crystal & symmetry & method & real part ε$_1$ of the complex permittivity for 633 nm light & imaginary permittivity ε″ at 633 nm \\
\hline
Fe$_2$PtCu & No. 139 & DFT (r2SCAN) & -9.2 & 21 \\
LaMg2Zn & F-43m & DFT (r2SCAN) & 2.3 & 31 \\
Y6As5 & C2/m & r²SCAN+rVV10 & 9.3 & 8.8 \\
KYCu2Sb2 & P-3m1 & r²SCAN+rVV10 & 8.6 & 15 \\